Task: estimate the PBEsol result for MgHf3P4 (Pm-3m).
Answer: cell volume per atom 17.7 Å³ per atom

Task: estimate the WC result for MgZn3O4 (P-43m).
Answer: cell volume per atom 12.0 Å³ per atom

Q: What does r2SCAN give for InAgZr (F-43m, #216)?
A: The D_calc is 7.696 g/cm^3, the mean nearest-neighbour (NN) spacing is 2.802 Å, the unit-cell parameter a is 6.471 Å and the average distance from the Ag site to its 8 nearest neighbors is 2.802 Å.

Task: estimate the LDA result for Al2AuTi3 (P4/mmm, #123).
Answer: cell volume per atom 15.5 Å³ per atom

Q: What does r2SCAN give for LaAgMgCa (Imm2, #44)?
A: The theoretical VBM–CBM gap is 0.00 eV.

Q: What does LDA (VWN) give for Ge2As2S5 (P-3m1, #164)?
A: The m_e* is 0.27 m_0.

Q: What does PET-MAD-S 1.6 (machine-learned potential) give for KRb2CsI4 (Cmmm, #65)?
A: The shear modulus (VRH average) is 5.88 GPa, the VRH-averaged elastic modulus E is 14.77 GPa, the highest Γ-point phonon frequency of the simulation cell is 105.4 cm^-1, the enthalpy of mixing ΔH_mix from the Cmmm end members Rb3KI4 and Cs3KI4 is -1.575 meV atom⁻¹, the ν (Hill average) is 0.256 and the polycrystalline longitudinal sound velocity is 2.270 km s⁻¹.

Q: What does HSE06 give for NbTiC (Cm, #8)?
A: The theoretical VBM–CBM gap is 0.00 eV.